Relaxed structures from a DFT study of these cases:
- a Si dangling bond (backed by three Si) with added SH near the interface of Al2O3 on Si(001)
- a Si dangling bond (backed by three Si) near the interface of Al2O3 on Si(001)

They can include metastable forms and reference structures, such as a clean host or a free molecule. Learned potentials proposed many of the starting structures, and made any amorphous part.

A periodic cell (Al54H4O93SSi104), relaxed in r2SCAN:
256
Lattice="10.8885 0 0 0 10.8885 0 0.0498 0.3116 31.9149" pbc="T T T"
O 1.462 4.248 0.017
O 4.042 7.088 0.098
Si 8.371 2.576 0.546
Si 0.246 5.295 0.517
Si 5.112 5.916 0.529
Si 6.011 10.428 0.486
Si 7.742 8.759 0.622
Si 10.698 0.433 0.676
Si 2.571 3.188 0.676
Si 3.051 8.251 0.704
Si 6.872 1.331 1.836
Si 1.391 6.957 1.796
Si 6.815 6.969 1.827
Si 1.44 1.547 1.94
Si 9.576 4.16 1.863
Si 9.498 9.687 1.871
Si 4.11 4.334 1.973
Si 4.322 9.674 1.988
Si 5.521 2.832 3.14
Si 8.216 5.585 3.147
Si 2.852 0.153 3.215
Si 0.041 8.307 3.159
Si 8.213 0.127 3.338
Si 0.018 2.851 3.308
Si 2.714 5.653 3.3
Si 5.552 8.263 3.36
Si 6.867 4.209 4.526
Si 9.568 6.949 4.55
Si 1.43 9.667 4.529
Si 4.164 1.53 4.587
Si 1.392 4.24 4.632
Si 9.578 1.493 4.665
Si 4.117 6.951 4.657
Si 6.891 9.633 4.697
Si 0.087 0.117 5.939
Si 5.504 5.551 5.929
Si 5.499 0.15 5.977
Si 2.781 2.866 5.954
Si 8.205 2.882 5.96
Si 0.03 5.605 5.96
Si 2.759 8.331 5.96
Si 8.257 8.273 6.002
Si 1.424 1.484 7.314
Si 6.866 1.511 7.335
Si 4.149 4.217 7.306
Si 9.569 4.233 7.325
Si 6.857 6.906 7.319
Si 1.412 6.96 7.321
Si 4.122 9.672 7.328
Si 9.63 9.66 7.317
Si 2.764 0.126 8.694
Si 8.261 0.135 8.662
Si 0.044 2.845 8.665
Si 5.495 2.874 8.679
Si 2.794 5.585 8.656
Si 8.216 5.574 8.7
Si 0.072 8.319 8.693
Si 5.494 8.289 8.666
Si 4.139 1.495 10.009
Si 1.419 4.218 9.992
Si 9.578 6.975 10.023
Si 6.897 9.646 9.996
Si 9.585 1.492 10.075
Si 6.861 4.211 10.062
Si 4.147 6.924 10.054
Si 1.411 9.659 10.087
Si 5.56 0.157 11.311
Si 2.764 2.843 11.348
Si 0.056 5.598 11.323
Si 8.189 2.835 11.437
Si 5.546 5.596 11.433
Si 2.775 8.271 11.417
Si 8.222 8.304 11.418
Si 0.04 0.122 11.465
Si 4.247 9.661 12.623
Si 4.171 4.155 12.681
Si 9.555 4.296 12.677
Si 6.836 1.442 12.822
Si 1.429 1.518 12.768
Si 1.377 6.893 12.761
Si 6.919 6.948 12.846
Si 9.523 9.661 12.841
Si 10.871 2.96 14.011
Si 2.818 5.485 13.997
Si 2.939 11.004 13.966
Si 5.453 2.823 14.148
Si 10.864 8.228 14.14
Si 5.552 8.404 14.104
Si 8.284 5.551 14.223
Si 8.148 11.003 14.281
Si 4.156 6.94 15.23
Si 1.527 9.639 15.173
Si 9.502 1.689 15.44
Si 1.452 4.16 15.379
Si 6.839 4.145 15.51
Si 4.108 1.448 15.561
Si 9.572 6.925 15.712
Si 6.774 9.642 15.762
Si 0.463 0.523 16.172
Si 2.142 2.218 16.579
Si 5.639 5.808 16.615
Si 2.683 8.132 16.564
Si 0.515 5.796 16.75
Si 5.59 0.408 17.116
Si 7.956 2.7 17.056
O 1.546 7.045 17.113
Si 7.897 8.008 17.111
O 6.78 6.793 17.32
O 6.968 1.357 17.539
S 10.215 10.288 17.589
H 4.805 5.227 17.687
H 0.112 9.203 17.689
O 3.569 8.73 17.762
O 2.165 2.291 18.239
O 0.441 5.044 18.208
O 8.27 3.348 18.481
O 8.331 8.546 18.572
O 5.167 0.371 18.756
Al 1.044 3.603 19.248
Al 1.618 0.839 19.353
Al 3.689 8.313 19.439
O 1.626 10.009 19.363
Al 6.963 0.886 19.464
O 2.492 4.634 19.59
O 5.393 7.655 19.573
O 8.695 0.616 19.735
O 0.301 2.019 19.658
O 5.41 4.724 19.811
Al 1.153 6.029 19.762
O 7.903 5.635 19.867
Al 6.237 6.197 19.976
O 2.239 7.456 19.991
Al 8.594 9.618 20.005
O 10.689 7.198 20.115
Al 7.599 3.798 20.153
O 6.533 2.323 20.329
Al 0.871 8.767 20.396
O 6.839 10.154 20.375
O 2.896 1.09 20.55
Al 4.414 11.083 20.457
Al 3.902 4.438 20.573
O 0.274 4.653 20.58
Al 9.805 1.612 20.659
Al 9.096 6.66 20.709
O 4.238 9.39 20.747
O 10.178 9.628 20.805
Al 5.973 8.68 21.022
O 9.05 3.152 21.172
O 8.081 8.127 21.157
O 4.135 3.073 21.661
O 6.07 6.676 21.749
O 5.197 0.749 21.959
O 10.627 0.939 22.05
O 3.384 5.518 21.99
Al 2.837 1.927 22.105
Al 5.838 2.519 22.085
O 6.915 4.08 22.062
Al 10.416 4.45 22.148
O 1.373 9.206 22.14
O 9.07 5.707 22.237
O 1.526 3.115 22.399
Al 10.639 10.043 22.53
Al 4.634 6.479 22.739
O 6.197 9.147 22.783
O 7.354 1.682 22.911
Al 8.204 8.46 22.937
Al 6.654 10.94 22.923
Al 8.314 3.131 22.981
Al 2.165 4.657 22.976
O 0.707 5.616 23.055
Al 7.22 5.59 23.103
O 9.993 8.322 23.212
O 3.974 7.965 23.291
O 8.345 10.237 23.265
O 2.186 0.895 23.358
O 10.062 3.178 23.448
Al 2.428 8.776 23.437
Al 0.431 1.821 23.52
O 5.29 2.744 23.985
O 5.482 5.579 23.963
Al 10.903 7 23.962
O 7.643 7.152 23.979
O 7.944 4.359 24.317
Al 4.981 9.185 24.302
O 10.747 10.836 24.254
O 2.991 4.144 24.426
O 5.735 10.841 24.529
O 1.464 7.843 24.595
Al 4.749 4.224 24.711
O 3.203 9.764 24.753
Al 9.133 10.504 24.85
Al 2.149 0.458 25.11
Al 5.076 1.437 25.109
O 1.04 2.073 25.307
O 10.244 6.166 25.367
Al 8.864 5.069 25.604
O 3.448 1.593 25.725
Al 7.393 7.685 25.671
O 5.705 8.292 25.669
O 8.54 9.063 25.706
Al 2.311 3.184 25.86
O 8.567 0.63 26.2
Al 2.001 8.451 26.213
O 1.428 10.232 26.444
O 4.486 4.36 26.49
O 1.843 4.932 26.539
O 7.712 6.099 26.46
O 5.88 2.037 26.576
O 9.868 4.23 26.821
O 3.466 7.446 26.778
Al 0.278 5.753 26.921
Al 3.377 5.712 27.071
Al 7.357 1.385 27.186
O 0.798 7.53 27.193
Al 5.176 8.115 27.433
Al 8.224 9.761 27.375
O 2.724 2.913 27.748
Al 4.719 2.876 27.681
O 7.255 8.293 27.693
Al 0.401 10.867 27.751
Al 9.673 2.986 28.004
O 9.932 9.727 27.971
O 7.963 2.657 28.191
Al 7.613 6.593 28.186
O 7.046 10.896 28.216
O 10.613 1.524 28.345
O 5.655 6.553 28.28
O 4.675 9.434 28.391
O 9.438 6.887 28.535
Al 10.64 8.136 28.494
O 0.519 5.23 28.687
O 4.424 1.362 28.774
Al 2.696 1.547 28.949
Al 1.905 4.199 28.906
O 3.311 5.289 28.857
O 1.797 10.943 28.932
O 5.596 3.784 28.959
Al 5.449 10.764 29.12
O 7.96 5.229 29.308
Al 4.998 5.405 29.422
Al 7.276 3.644 29.539
Al 9.813 5.412 29.623
O 9.91 3.52 29.693
O 1.643 2.688 29.909
O 0.568 8.58 29.896
Al 10.846 2.073 30.186
Al 1.41 9.941 30.374
O 5.709 10.93 30.836
O 0.396 0.423 31.029
O 5.535 5.545 31.036
O 7.533 3.157 31.157
O 10.297 6.024 31.168
H 8.21 8.695 31.152
H 3.444 2.883 31.514
O 2.638 9.617 31.492
O 9.787 1.979 31.88

A periodic cell (Al54H4O93SSi104), relaxed in HSE06:
256
Lattice="10.8885 0 0 0 10.8885 0 0.0498 0.3116 31.9149" pbc="T T T"
O 1.434 4.232 0.077
O 4.028 7.09 0.125
Si 0.227 5.289 0.54
Si 5.104 5.923 0.537
Si 6.008 10.424 0.506
Si 8.371 2.579 0.554
Si 10.696 0.456 0.685
Si 2.552 3.183 0.71
Si 3.035 8.247 0.725
Si 7.738 8.765 0.658
Si 6.871 1.333 1.844
Si 1.38 6.954 1.814
Si 6.802 6.975 1.846
Si 9.558 4.165 1.885
Si 9.499 9.704 1.887
Si 1.428 1.552 1.976
Si 4.109 4.336 1.98
Si 4.311 9.675 2
Si 5.522 2.838 3.147
Si 2.849 0.156 3.233
Si 8.204 5.594 3.164
Si 0.038 8.317 3.171
Si 8.213 0.139 3.348
Si 0.007 2.862 3.328
Si 2.713 5.657 3.308
Si 5.545 8.271 3.373
Si 6.862 4.215 4.538
Si 1.428 9.672 4.541
Si 4.165 1.539 4.594
Si 1.39 4.249 4.641
Si 9.564 6.96 4.557
Si 9.571 1.503 4.68
Si 4.112 6.958 4.666
Si 6.889 9.644 4.702
Si 0.087 0.128 5.944
Si 5.502 5.561 5.934
Si 5.501 0.162 5.981
Si 2.781 2.877 5.956
Si 8.202 2.894 5.971
Si 0.031 5.618 5.965
Si 2.759 8.339 5.969
Si 8.257 8.286 6.005
Si 1.426 1.496 7.313
Si 6.866 1.522 7.341
Si 4.148 4.228 7.308
Si 9.572 4.246 7.327
Si 6.858 6.919 7.318
Si 1.413 6.97 7.327
Si 4.125 9.684 7.328
Si 9.63 9.673 7.318
Si 2.768 0.141 8.688
Si 8.267 0.15 8.662
Si 0.05 2.858 8.662
Si 5.495 2.888 8.678
Si 2.799 5.596 8.657
Si 8.221 5.59 8.695
Si 0.075 8.335 8.691
Si 5.5 8.304 8.663
Si 4.139 1.51 10.005
Si 1.427 4.226 9.991
Si 4.155 6.939 10.047
Si 9.584 6.989 10.017
Si 6.904 9.663 9.992
Si 9.594 1.508 10.07
Si 6.865 4.229 10.051
Si 1.416 9.677 10.078
Si 5.566 0.178 11.299
Si 0.068 5.615 11.311
Si 2.771 2.854 11.35
Si 8.197 2.86 11.419
Si 5.557 5.613 11.425
Si 2.784 8.292 11.4
Si 8.23 8.319 11.408
Si 0.052 0.14 11.459
Si 4.255 9.679 12.605
Si 4.183 4.172 12.67
Si 9.561 4.32 12.659
Si 1.395 6.912 12.739
Si 1.438 1.528 12.776
Si 6.841 1.477 12.798
Si 6.932 6.964 12.836
Si 9.536 9.676 12.822
Si 10.87 2.983 13.996
Si 2.837 5.512 13.976
Si 2.96 11.011 13.967
Si 5.476 2.858 14.141
Si 10.883 8.24 14.114
Si 5.558 8.419 14.08
Si 8.148 0.138 14.235
Si 8.308 5.579 14.213
Si 4.181 6.95 15.222
Si 1.547 9.628 15.165
Si 1.454 4.201 15.343
Si 9.488 1.7 15.41
Si 4.137 1.474 15.544
Si 6.86 4.188 15.507
Si 9.608 6.951 15.699
Si 6.781 9.68 15.711
Si 0.527 0.607 16.034
Si 2.161 2.269 16.508
Si 5.7 5.879 16.626
Si 2.705 8.123 16.561
Si 0.536 5.804 16.756
Si 7.957 2.725 17.049
Si 5.615 0.429 17.099
O 1.572 7.04 17.101
Si 7.951 8.095 17.055
O 6.834 6.896 17.287
O 6.997 1.362 17.52
H 4.911 5.304 17.732
O 3.597 8.712 17.746
S 10.793 10.586 17.866
H 9.761 0.511 18.145
O 2.067 2.248 18.162
O 0.477 5.027 18.2
O 8.425 8.742 18.449
O 8.262 3.354 18.479
O 5.198 0.383 18.736
Al 1.577 0.706 19.313
Al 1.068 3.544 19.255
Al 6.987 0.887 19.455
Al 3.481 8.509 19.476
O 1.92 9.829 19.511
O 2.497 4.573 19.614
O 8.733 0.622 19.712
O 5.323 7.671 19.655
O 0.364 1.987 19.78
O 5.416 4.719 19.84
Al 1.147 5.974 19.766
O 7.871 5.643 19.865
Al 6.2 6.222 20.023
O 2.225 7.38 20.049
Al 8.618 9.598 20.006
O 10.677 7.153 20.127
Al 7.566 3.809 20.155
O 6.534 2.312 20.324
Al 4.42 0.272 20.439
Al 0.878 8.669 20.449
O 6.883 10.167 20.367
O 2.88 1.122 20.486
Al 3.908 4.424 20.595
O 0.262 4.615 20.567
Al 9.811 1.622 20.702
Al 9.09 6.619 20.718
O 4.251 9.479 20.764
O 10.239 9.642 20.764
Al 5.918 8.754 20.982
O 8.123 8.122 21.117
O 9.03 3.149 21.171
O 4.125 3.046 21.67
O 6.117 6.616 21.801
O 5.218 0.755 21.95
O 3.401 5.492 22.019
O 10.564 0.913 22.107
Al 2.79 1.923 22.065
Al 5.839 2.509 22.098
O 6.907 4.058 22.071
Al 10.426 4.436 22.148
O 9.069 5.679 22.239
O 1.353 9.147 22.178
O 1.511 3.12 22.42
Al 10.638 10.015 22.547
Al 4.655 6.463 22.749
O 6.21 9.137 22.753
O 7.361 1.673 22.917
Al 8.18 8.441 22.911
Al 6.664 10.934 22.915
Al 8.311 3.132 22.976
Al 2.169 4.65 22.994
O 0.712 5.613 23.045
Al 7.208 5.578 23.104
O 9.979 8.3 23.197
O 2.15 0.884 23.32
O 3.987 7.955 23.279
O 8.349 10.214 23.264
O 10.058 3.174 23.444
Al 0.423 1.82 23.524
Al 2.431 8.736 23.453
O 5.293 2.736 23.994
O 5.477 5.57 23.994
Al 10.9 6.99 23.957
O 7.645 7.143 23.978
O 7.947 4.354 24.316
Al 4.981 9.176 24.288
O 10.762 10.78 24.283
O 2.98 4.15 24.459
O 5.73 10.825 24.507
O 1.468 7.811 24.611
Al 4.748 4.209 24.72
O 3.197 9.753 24.728
Al 9.136 10.466 24.853
Al 2.123 0.424 25.077
Al 5.069 1.417 25.098
O 1.034 2.05 25.3
O 10.264 6.141 25.365
Al 8.869 5.062 25.597
O 3.432 1.557 25.673
Al 7.389 7.675 25.664
O 5.703 8.291 25.663
O 8.547 9.034 25.711
Al 2.33 3.129 25.855
O 8.542 0.587 26.199
Al 1.993 8.426 26.229
O 4.507 4.342 26.497
O 7.728 6.098 26.457
O 1.445 10.209 26.458
O 5.862 1.996 26.581
O 1.852 4.875 26.63
O 9.865 4.219 26.818
O 3.466 7.43 26.778
Al 0.273 5.738 26.931
Al 3.412 5.696 27.077
Al 7.348 1.358 27.19
O 0.791 7.509 27.205
Al 5.19 8.11 27.435
Al 8.225 9.751 27.367
O 2.769 2.863 27.719
Al 4.737 2.861 27.698
O 7.246 8.284 27.685
Al 0.412 10.854 27.758
Al 9.667 2.975 28
O 9.935 9.722 27.959
O 7.959 2.64 28.179
Al 7.616 6.586 28.181
O 7.053 10.879 28.232
O 10.618 1.519 28.335
O 5.656 6.537 28.27
O 4.69 9.418 28.403
Al 10.633 8.134 28.497
O 9.426 6.895 28.558
O 0.499 5.228 28.693
O 4.439 1.35 28.804
Al 1.904 4.198 28.789
O 3.328 5.265 28.848
O 1.801 10.949 28.946
Al 2.711 1.545 28.957
O 5.613 3.772 28.971
Al 5.458 10.746 29.14
O 7.963 5.219 29.297
Al 5.008 5.393 29.425
Al 7.297 3.631 29.54
Al 9.81 5.408 29.63
O 9.894 3.507 29.686
O 1.647 2.717 29.857
O 0.555 8.61 29.888
Al 10.866 2.085 30.172
Al 1.405 9.954 30.388
O 5.717 10.907 30.855
O 0.41 0.454 31.042
O 5.526 5.565 31.04
O 7.538 3.165 31.166
O 10.29 6.004 31.181
H 8.21 8.7 31.192
H 3.393 2.86 31.538
O 2.61 9.609 31.519
O 9.791 1.996 31.893

A periodic cell (Al54H4O93SSi104), relaxed in HSE06:
256
Lattice="10.8885 0 0 0 10.8885 0 0.0498 0.3116 31.9149" pbc="T T T"
O 1.426 4.23 0.076
O 4.021 7.087 0.123
Si 0.22 5.287 0.538
Si 5.097 5.92 0.534
Si 6.001 10.422 0.504
Si 8.364 2.577 0.552
Si 10.689 0.455 0.683
Si 2.545 3.182 0.71
Si 3.028 8.245 0.724
Si 7.731 8.764 0.656
Si 6.863 1.332 1.841
Si 1.372 6.952 1.812
Si 6.794 6.974 1.844
Si 9.55 4.163 1.884
Si 9.492 9.702 1.884
Si 1.421 1.55 1.975
Si 4.102 4.335 1.979
Si 4.304 9.674 1.998
Si 5.514 2.836 3.146
Si 2.841 0.154 3.231
Si 8.196 5.592 3.163
Si 0.031 8.315 3.168
Si 8.205 0.138 3.346
Si 10.887 2.86 3.327
Si 2.706 5.655 3.307
Si 5.538 8.27 3.372
Si 6.854 4.214 4.536
Si 1.42 9.671 4.539
Si 4.157 1.537 4.591
Si 1.382 4.248 4.639
Si 9.556 6.959 4.554
Si 9.562 1.502 4.679
Si 4.104 6.956 4.665
Si 6.881 9.643 4.7
Si 0.079 0.126 5.942
Si 5.494 5.56 5.933
Si 5.493 0.161 5.979
Si 2.774 2.875 5.954
Si 8.193 2.893 5.969
Si 0.022 5.617 5.962
Si 2.75 8.338 5.967
Si 8.249 8.285 6.003
Si 1.418 1.495 7.311
Si 6.856 1.521 7.34
Si 4.14 4.227 7.306
Si 9.563 4.245 7.325
Si 6.85 6.918 7.316
Si 1.403 6.969 7.325
Si 4.117 9.683 7.326
Si 9.621 9.671 7.316
Si 2.76 0.14 8.687
Si 8.257 0.149 8.659
Si 0.041 2.857 8.659
Si 5.486 2.887 8.677
Si 2.789 5.595 8.654
Si 8.212 5.59 8.694
Si 0.067 8.334 8.689
Si 5.49 8.303 8.66
Si 4.13 1.509 10.004
Si 1.416 4.226 9.987
Si 6.856 4.228 10.049
Si 4.146 6.938 10.044
Si 9.574 6.99 10.016
Si 6.892 9.662 9.99
Si 9.585 1.506 10.067
Si 1.408 9.677 10.077
Si 5.557 0.178 11.3
Si 2.76 2.855 11.347
Si 0.057 5.613 11.308
Si 8.188 2.856 11.417
Si 5.547 5.613 11.421
Si 2.776 8.29 11.398
Si 8.219 8.32 11.406
Si 0.042 0.14 11.457
Si 4.247 9.676 12.604
Si 4.175 4.171 12.666
Si 9.551 4.316 12.656
Si 1.387 6.908 12.734
Si 1.426 1.531 12.772
Si 6.834 1.474 12.8
Si 6.921 6.964 12.834
Si 9.524 9.677 12.821
Si 10.86 2.985 13.998
Si 2.828 5.51 13.973
Si 2.947 11.014 13.959
Si 5.464 2.856 14.137
Si 10.868 8.233 14.105
Si 5.553 8.423 14.082
Si 8.145 0.141 14.242
Si 8.291 5.571 14.207
Si 1.523 9.635 15.149
Si 4.17 6.953 15.216
Si 1.451 4.198 15.345
Si 9.474 1.715 15.418
Si 4.127 1.469 15.537
Si 6.843 4.186 15.508
Si 9.595 6.938 15.688
Si 6.779 9.679 15.718
Si 0.5 0.609 16.042
Si 2.153 2.26 16.508
Si 5.682 5.879 16.623
Si 2.692 8.128 16.55
Si 0.526 5.802 16.753
Si 7.948 2.728 17.048
Si 5.609 0.432 17.095
O 1.543 7.061 17.095
Si 7.947 8.082 17.054
O 6.821 6.89 17.284
O 6.989 1.367 17.514
H 4.889 5.308 17.728
O 3.571 8.717 17.746
H 0.467 9.452 17.72
S 10.725 10.62 17.889
O 2.072 2.238 18.161
O 0.478 5.028 18.199
O 8.255 3.36 18.475
O 8.451 8.697 18.451
O 5.186 0.39 18.725
Al 1.574 0.698 19.321
Al 1.073 3.539 19.251
Al 7 0.889 19.444
Al 3.489 8.493 19.477
O 1.894 9.822 19.529
O 2.502 4.569 19.603
O 5.312 7.664 19.644
O 8.734 0.615 19.717
O 0.362 1.984 19.765
O 5.417 4.713 19.834
Al 1.151 5.967 19.768
O 7.867 5.645 19.858
Al 6.196 6.219 20.015
Al 8.627 9.615 19.984
O 10.68 7.145 20.13
O 2.228 7.372 20.055
Al 7.563 3.808 20.151
O 6.534 2.308 20.319
O 6.874 10.157 20.327
Al 4.429 0.269 20.43
O 2.883 1.113 20.485
Al 0.881 8.655 20.478
Al 3.909 4.418 20.591
O 0.274 4.605 20.567
Al 9.809 1.617 20.686
Al 9.08 6.631 20.709
O 4.253 9.476 20.756
O 10.237 9.626 20.77
Al 5.925 8.75 20.97
O 8.112 8.13 21.111
O 9.031 3.149 21.164
O 4.128 3.039 21.664
O 6.111 6.618 21.792
O 5.221 0.751 21.945
O 3.399 5.486 22.014
O 10.569 0.912 22.095
Al 2.798 1.912 22.064
Al 5.841 2.505 22.092
O 6.906 4.057 22.065
Al 10.416 4.439 22.138
O 9.064 5.683 22.228
O 1.351 9.14 22.192
O 1.519 3.109 22.42
Al 10.632 10.017 22.547
Al 4.652 6.461 22.743
O 6.209 9.14 22.744
O 7.36 1.673 22.917
Al 8.177 8.443 22.904
Al 6.662 10.934 22.918
Al 8.312 3.13 22.97
Al 2.164 4.646 22.989
O 0.708 5.611 23.04
Al 7.207 5.578 23.097
O 9.974 8.297 23.198
O 2.154 0.873 23.319
O 3.986 7.952 23.278
O 8.347 10.215 23.264
O 10.059 3.175 23.435
Al 0.426 1.821 23.513
Al 2.431 8.731 23.462
O 5.288 2.733 23.991
O 5.475 5.567 23.986
Al 10.898 6.988 23.956
O 7.64 7.143 23.97
O 7.948 4.354 24.309
Al 4.98 9.174 24.285
O 10.758 10.782 24.279
O 2.976 4.152 24.458
O 5.727 10.823 24.506
O 1.466 7.804 24.616
Al 4.745 4.208 24.716
O 3.197 9.747 24.735
Al 9.134 10.464 24.852
Al 2.119 0.422 25.076
Al 5.065 1.416 25.095
O 1.033 2.05 25.292
O 10.262 6.139 25.364
Al 8.867 5.06 25.594
O 3.429 1.555 25.671
Al 7.387 7.672 25.658
O 5.701 8.288 25.66
O 8.544 9.032 25.709
Al 2.327 3.128 25.85
O 8.54 0.584 26.198
Al 1.993 8.425 26.231
O 4.504 4.34 26.493
O 7.725 6.096 26.452
O 1.439 10.208 26.456
O 5.859 1.994 26.578
O 1.849 4.872 26.63
O 9.861 4.217 26.815
O 3.465 7.427 26.777
Al 0.27 5.738 26.93
Al 3.41 5.694 27.075
Al 7.344 1.355 27.189
O 0.79 7.509 27.207
Al 5.188 8.107 27.433
Al 8.221 9.748 27.366
O 2.766 2.861 27.716
Al 4.733 2.859 27.695
O 7.242 8.281 27.684
Al 0.407 10.852 27.757
Al 9.663 2.973 27.998
O 9.93 9.719 27.958
O 7.955 2.637 28.178
Al 7.613 6.583 28.176
O 7.048 10.876 28.23
O 10.614 1.517 28.333
O 5.653 6.533 28.267
O 4.686 9.415 28.401
Al 10.629 8.132 28.497
O 9.423 6.891 28.554
O 0.495 5.226 28.692
O 4.435 1.347 28.801
Al 1.901 4.196 28.783
O 3.325 5.262 28.846
O 1.796 10.947 28.945
Al 2.707 1.542 28.954
O 5.609 3.769 28.968
Al 5.454 10.744 29.137
O 7.958 5.217 29.294
Al 5.005 5.39 29.423
Al 7.293 3.628 29.538
Al 9.806 5.405 29.628
O 9.889 3.505 29.684
O 1.643 2.716 29.854
O 0.546 8.608 29.891
Al 10.863 2.084 30.169
Al 1.398 9.952 30.387
O 5.711 10.905 30.853
O 0.405 0.454 31.041
O 5.52 5.563 31.039
O 7.532 3.163 31.164
O 10.283 6.002 31.18
H 8.203 8.697 31.191
H 3.386 2.859 31.537
O 2.604 9.607 31.518
O 9.784 1.994 31.892
